Calculated properties

single O adatom on uncoated ZrN(100) by r2SCAN+rVV10 (remark: the program warned about an electronic state) -> nearest-neighbour distance to Zr at the saddle point for the most facile hop 1.84 Å, saddle-point height over the outermost atom of the clean surface, lowest-energy hopping path 1.84 Å, Bader charge in the transition state (TS) of the easiest hop -1.18 e, abs(m_s) of the adatom from Hirshfeld partitioning, saddle point of the lowest-barrier hop 0.00 μB
amorphous In-Ga-Zn-O (In:Ga:Zn = 5:1:3), H atom (neighbours Zn at 1.63 Å (which has 3 O), Zn at 1.77 Å (4 O); nearest O at 2.71 and 2.71 Å) at an O vacancy holding one H (charge 0; as H on metal; the missing O was bonded to 2 In and 2 Zn; nearest metals Zn at 2.0 Å, In at 2.1 Å, In at 2.1 Å, Zn at 3.2 Å and Zn at 3.5 Å) by r²SCAN (remark: a learned potential made the glass; it may ionize in a larger cell; this form is never the stable one in HSE06) -> local s spin magnetization inside the PAW sphere 0.017 electrons